Computed values

Task: estimate the HSE06-D3(BJ)//r²SCAN+rVV10 result for the reaction SnH3* + H* → SnH2* + H2(g) (elimination from an adsorbed fragment; the group's H leaves with the other site's H) at two bonded surface atoms (Si-SnH3 and Si-H) on otherwise H-covered Si(110) (1.25 nm² cell) (remark: not checked against measurements).
Answer: barrier height ΔE‡ 1.91 eV

Task: estimate the RPBE//r²SCAN+rVV10 result for the reaction N2H4 → NHNH2* + H* (dissociative adsorption) on adsorbate-free Cu(100) (1.01 nm² cell) (remark: r2SCAN+rVV10 missed its lab check on barriers).
Answer: activation barrier from the adsorbed state 1.17 eV, ETS relative to separated reactants 0.97 eV and Ea,rev 0.91 eV